Q: What does r2SCAN+SOC give for La3P2S (P-3m1)?
A: The mean atomic volume is 27.2 Å^3/atom.

Q: What does PET-OMAD-S (machine-learned potential) give for Ti3Nb3Ge2Si (No. 189)?
A: The mean atomic volume is 16.0 Å^3/atom.